HSE06 predicts that InZn3CuS5 [P1] has a calculated Eg of 2.19 eV.
r2SCAN+D4 predicts that Nb3SiTe6 [Pnma] has a calculated Eg of 0.00 eV.
DD-RSH-CAM with spin-orbit coupling predicts that GaLa3Se6 [Cmc2_1] has a calculated Eg of 2.78 eV.
DD-r2SCANH with spin-orbit coupling predicts that HfMgN2 [I4_1/amd] has a calculated Eg of 1.96 eV.
HSE06 predicts that Bi4As2Se3 [P-3m1] (remark: without spin-orbit coupling) has a calculated Eg of 0.61 eV.
HSE06 predicts that YPr15I16O80 [C2] (remark: 4f levels left out) has a calculated Eg of 3.15 eV.
HSE06 gives Cu2BaO2 [I4_1/amd] a calculated Eg of 2.61 eV.
r2SCAN gives FeTi2Hf8Sb5 [I422] a calculated Eg of 0.00 eV.
HSE06 predicts that Ag23NaS8F8 [P1] has a calculated Eg of 1.38 eV.
r2SCAN+rVV10 gives Bi3Ni [Pnma] a calculated Eg of 0.00 eV. Measurements on Bi3Ni (Pnma) find a band gap of 0 eV (orthorhombic, a metal, no gap).
r2SCAN+rVV10 predicts that Ti3MgSr2O9 [P4/mmm] has a calculated Eg of 2.29 eV.
HSE06+D3 predicts that YW7S16 [R3m] has a calculated Eg of 0.00 eV.